| formula | space group | functional | calculated band gap E_g [eV] |
|---|---|---|---|
| Nb6W5Pd | P4/mmm | r²SCAN | 0.00 |